Calculated properties

A15 Cr₃Si by MS2 → net magnetic moment μ 0.00 μ_B/atom